We ran r2SCAN+rVV10 on Sn2SiGeO8 in Immm, no. 71 and found that its ΔH_mix relative to SnSiO4 (Cmmm) and SnGeO4 (Cmmm) is 3.187 meV per atom.